Computed values

* gas-phase reaction AlF3 + H2O → AlF2(OH) + HF: r2SCAN-D4//PBE0-D3(BJ) (remark: not checked against measurements) reaction enthalpy at 298 K 39.1 kJ/mol
* the gas-phase reaction Al(N(CH3)2)(C2H5)2 → AlH(N(CH3)2)(C2H5) + C2H4: r2SCAN+rVV10//PBE0-D3(BJ) (remark: the same calculation in ωB97M-V missed its lab check) reaction enthalpy at 298 K 124.2 kJ/mol